tetragonal Cu2MgSbS4 (I-42m)
functional: DFT (r2SCAN)
elastic tensor component C11: 81.7 GPa
elastic tensor component C12: 58.4 GPa
elastic tensor component C13: 57.7 GPa
elastic tensor component C33: 82.8 GPa
elastic tensor component C44: 3.1 GPa
elastic tensor component C66: 21.8 GPa

monoclinic Sc8Ag2In (C2/m)
functional: DFT (r2SCAN)
elastic tensor component C46: 4.5 GPa

Y2Ga2Te (R-3m)
functional: DFT (r2SCAN)
elastic tensor component C11: 152 GPa
elastic tensor component C12: 33.8 GPa
elastic tensor component C13: 39.7 GPa
elastic tensor component C33: 111 GPa
elastic tensor component C44: 56.1 GPa
elastic tensor component C14: -19.0 GPa

tetragonal MgHgZn2S4 (I-42m)
functional: DFT (r2SCAN)
elastic tensor component C11: 85.4 GPa
elastic tensor component C12: 57.4 GPa
elastic tensor component C13: 58.4 GPa
elastic tensor component C33: 93.0 GPa
elastic tensor component C44: 33.9 GPa
elastic tensor component C66: 37.1 GPa

La4IrAsSe2 (P2/m)
functional: r2SCAN+rVV10
elastic tensor component C44: 23.8 GPa
elastic tensor component C55: 47.7 GPa
elastic tensor component C66: 19.8 GPa
elastic tensor component C15: -19.0 GPa
elastic tensor component C25: 12.7 GPa
elastic tensor component C35: -5.0 GPa

orthorhombic Th2Al2C3 (Pnnm)
functional: DFT (r2SCAN)
elastic tensor component C44: 128 GPa
elastic tensor component C55: 105 GPa
elastic tensor component C66: 106 GPa

monoclinic Ge3SeS2 (P2_1/m)
functional: r2SCAN+rVV10
elastic tensor component C46: 0.4 GPa

Sn4TeSe3 (Pm)
functional: r2SCAN+rVV10
elastic tensor component C11: 34.6 GPa
elastic tensor component C12: 30.1 GPa
elastic tensor component C13: 15.3 GPa
elastic tensor component C22: 72.8 GPa
elastic tensor component C23: 11.0 GPa
elastic tensor component C33: 54.6 GPa

Sr6Bi3O2 (I4/mmm)
functional: r2SCAN+rVV10
elastic tensor component C11: 57.8 GPa
elastic tensor component C12: 43.4 GPa
elastic tensor component C13: 24.8 GPa
elastic tensor component C33: 73.9 GPa
elastic tensor component C44: 17.9 GPa
elastic tensor component C66: 37.1 GPa

La2SiO4I2 (P-1)
functional: r2SCAN+rVV10
elastic tensor component C44: 9.9 GPa
elastic tensor component C55: 6.7 GPa
elastic tensor component C66: 30.7 GPa
elastic tensor component C14: -4.9 GPa
elastic tensor component C15: 2.0 GPa
elastic tensor component C16: 0.4 GPa

CaCu3Se3 (R-3)
functional: DFT (r2SCAN)
elastic tensor component C15: -7.0 GPa

orthorhombic MgRu5Al6 (Immm)
functional: DFT (r2SCAN)
elastic tensor component C44: 129 GPa
elastic tensor component C55: 108 GPa
elastic tensor component C66: 111 GPa

monoclinic Ba2Zn2AsPO (Cm)
functional: DFT (r2SCAN)
elastic tensor component C11: 120 GPa
elastic tensor component C12: 23.4 GPa
elastic tensor component C13: 35.8 GPa
elastic tensor component C22: 136 GPa
elastic tensor component C23: 39.2 GPa
elastic tensor component C33: 81.4 GPa

monoclinic CaLaO2(O2) (Cm)
functional: DFT (r2SCAN)
elastic tensor component C46: 1.2 GPa

hexagonal Y3Mg3PdCuAu (P-6)
functional: DFT (r2SCAN)
elastic tensor component C11: 95.9 GPa
elastic tensor component C12: 49.2 GPa
elastic tensor component C13: 67.5 GPa
elastic tensor component C33: 87.0 GPa
elastic tensor component C44: 37.7 GPa

orthorhombic V2Ru3Pt3 (Pmmm)
functional: DFT (r2SCAN)
elastic tensor component C44: 227 GPa
elastic tensor component C55: 235 GPa
elastic tensor component C66: 217 GPa

La3Ge3Br2 (C2/m)
functional: r2SCAN+rVV10
elastic tensor component C11: 101 GPa
elastic tensor component C12: 42.9 GPa
elastic tensor component C13: 33.3 GPa
elastic tensor component C22: 101 GPa
elastic tensor component C23: 44.7 GPa
elastic tensor component C33: 104 GPa

tetragonal Sr2Mg5As3N2 (I4/mmm)
functional: DFT (r2SCAN)
elastic tensor component C11: 134 GPa
elastic tensor component C12: 55.7 GPa
elastic tensor component C13: 31.4 GPa
elastic tensor component C33: 114 GPa
elastic tensor component C44: 41.3 GPa
elastic tensor component C66: 70.8 GPa

orthorhombic Ni(NO3)3 (Ima2)
functional: r2SCAN+U
elastic tensor component C44: 19.1 GPa
elastic tensor component C55: 3.7 GPa
elastic tensor component C66: 6.3 GPa

monoclinic Ba2GeSe4 (P2_1/m)
functional: r2SCAN+rVV10
elastic tensor component C44: 18.9 GPa
elastic tensor component C55: 22.3 GPa
elastic tensor component C66: 10.9 GPa
elastic tensor component C15: -15.8 GPa
elastic tensor component C25: 0.8 GPa
elastic tensor component C35: 4.3 GPa

Sr2MnS3 (Pnma)
functional: DFT (r2SCAN)
elastic tensor component C44: 28.7 GPa
elastic tensor component C55: 31.4 GPa
elastic tensor component C66: 36.6 GPa

BaSr2TiO5 (Immm)
functional: DFT (r2SCAN)
elastic tensor component C44: 56.4 GPa
elastic tensor component C55: 63.7 GPa
elastic tensor component C66: 35.3 GPa

SrLaAg2Ge2 (P-3m1)
functional: DFT (r2SCAN)
elastic tensor component C11: 118 GPa
elastic tensor component C12: 51.8 GPa
elastic tensor component C13: 44.2 GPa
elastic tensor component C33: 62.5 GPa
elastic tensor component C44: 31.8 GPa
elastic tensor component C14: -3.3 GPa

orthorhombic Ca2PdAu3 (Pmm2)
functional: DFT (r2SCAN)
elastic tensor component C44: 10.4 GPa
elastic tensor component C55: 18.3 GPa
elastic tensor component C66: 20.9 GPa

BaSr5Au4 (C2/m)
functional: DFT (r2SCAN)
elastic tensor component C46: 6.8 GPa

monoclinic SrCaSn2S4 (P2/m)
functional: r2SCAN+rVV10
elastic tensor component C46: 17.3 GPa

hexagonal HfBe5 (P6/mmm)
functional: DFT (r2SCAN)
elastic tensor component C11: 267 GPa
elastic tensor component C12: 89.4 GPa
elastic tensor component C13: 50.6 GPa
elastic tensor component C33: 292 GPa
elastic tensor component C44: 174 GPa

orthorhombic PtSn4 (Ccce)
functional: DFT (r2SCAN)
elastic tensor component C11: 136 GPa
elastic tensor component C12: 47.8 GPa
elastic tensor component C13: 39.1 GPa
elastic tensor component C22: 108 GPa
elastic tensor component C23: 45.7 GPa
elastic tensor component C33: 130 GPa

cubic HfFe5 (F-43m)
functional: DFT (r2SCAN)
elastic tensor component C11: 275 GPa
elastic tensor component C12: 112 GPa
elastic tensor component C44: 103 GPa

orthorhombic HfTi2N (Cmmm)
functional: DFT (r2SCAN)
elastic tensor component C11: 309 GPa
elastic tensor component C12: 95.0 GPa
elastic tensor component C13: 75.7 GPa
elastic tensor component C22: 299 GPa
elastic tensor component C23: 54.4 GPa
elastic tensor component C33: 359 GPa

triclinic C12H30O24Sm2 (P-1)
functional: r2SCAN+rVV10
elastic tensor component C24: -2.6 GPa
elastic tensor component C25: -2.9 GPa
elastic tensor component C26: 4.9 GPa
elastic tensor component C34: -1.2 GPa
elastic tensor component C35: 3.1 GPa
elastic tensor component C36: 5.0 GPa

orthorhombic Sr2IrPdGa4 (Amm2)
functional: DFT (r2SCAN)
elastic tensor component C11: 91.7 GPa
elastic tensor component C12: 72.7 GPa
elastic tensor component C13: 34.2 GPa
elastic tensor component C22: 128 GPa
elastic tensor component C23: 32.1 GPa
elastic tensor component C33: 80.6 GPa